Simulation summary

With DFT (r2SCAN), we obtain for an ordered alloy with S on 1 of 16 Ru sites in Ru in P63/mmc (neutral Ru15S cell of symmetry Pm) (remark: good to about 1 Å³) a solute-induced change in volume ΔV per atom of sulfur, referenced to the pure matrix of 2.1 Å³.